With MACE-MPA-0 (machine-learned potential), we obtain for Hf<sub>2</sub>ZrTiN<sub>4</sub> (#12) a bulk modulus of 261 GPa.
Calculations on Ti<sub>4</sub>AlSiC<sub>2</sub> (#187) with PET-OMat-S (machine-learned potential) yield a bulk modulus of 148 GPa.
Calculations on Ir<sub>3</sub>Ni (#47) with PET-OMat-S (machine-learned potential) yield a bulk modulus of 302 GPa.
With MACE-MPA-0 (machine-learned potential), we obtain for FeNi<sub>2</sub> (#141) a bulk modulus of 194 GPa.
With GGA-PBEsol, we obtain for Ta<sub>3</sub>Nb<sub>4</sub>Mo (#229) a bulk modulus of 202 GPa.
With r²SCAN, we obtain for BaAu<sub>3</sub>In<sub>3</sub> (#59) a bulk modulus of 67 GPa.
Calculations on TaMoRuCo<sub>2</sub>Rh<sub>3</sub> (#6) with MACE-MPA-0 (machine-learned potential) yield a bulk modulus of 274 GPa.
Calculations on Li<sub>4</sub>Si<sub>2</sub>TeSe<sub>4</sub>S (#8) with GGA-PBEsol yield a bulk modulus of 30 GPa.
With MACE-MPA-0 (machine-learned potential), we obtain for La<sub>2</sub>Fe<sub>3</sub>CoAs<sub>2</sub>N<sub>2</sub> (#8) a bulk modulus of 93 GPa.
With MACE-MPA-0 (machine-learned potential), we obtain for ZrFeNiSi<sub>2</sub> (#119) a bulk modulus of 166 GPa.
Calculations on Li<sub>4</sub>Y<sub>3</sub>LuPt<sub>4</sub>Ge<sub>4</sub> (#215) with PET-OMAD-S (machine-learned potential) yield a bulk modulus of 107 GPa.
Calculations on Ni<sub>5</sub>AsTe<sub>2</sub> (#139) with rVV10 yield a bulk modulus of 45 GPa.